Compound, Symmetry, Functional, Result
tetragonal AgBiF4, "P4/mmm, No. 123", r2SCAN, polycrystalline shear modulus in the Voigt-Reuss-Hill approximation 26.51 GPa; VRH Young's modulus 71.83 GPa; elastic stiffness constant C11 143.3 GPa; elastic stiffness constant C12 70.39 GPa; elastic stiffness constant C13 55.28 GPa
Co2AgAl3, P4/mmm, PET-OMat-S (machine-learned potential), polycrystalline shear modulus in the Voigt-Reuss-Hill approximation 64.02 GPa; VRH Young's modulus 164.9 GPa; elastic stiffness constant C11 224.7 GPa; elastic stiffness constant C12 84.52 GPa; elastic stiffness constant C13 102.2 GPa; elastic stiffness constant C33 152.8 GPa
cubic Co6In2CN, "Fm-3m, No. 225", MACE-MPA-0 (machine-learned potential), polycrystalline shear modulus in the Voigt-Reuss-Hill approximation 89.70 GPa; VRH Young's modulus 232.7 GPa; maximum phonon frequency at Γ (simulation cell) 486.0 cm⁻¹; ΔE_mix vs. Pm-3m Co3InN and Pm-3m Co3InC -24.13 meV/atom; Poisson's ratio νH in the Hill approximation 0.297; longitudinal sound velocity vl (polycrystalline) 5.880 km s⁻¹
Zn4CuSi, P4/mmm, PET-OMat-S (machine-learned potential), polycrystalline shear modulus in the Voigt-Reuss-Hill approximation 13.98 GPa; VRH Young's modulus 39.29 GPa; elastic stiffness constant C11 91.99 GPa; elastic stiffness constant C12 49.55 GPa; elastic stiffness constant C13 63.61 GPa; elastic stiffness constant C33 85.02 GPa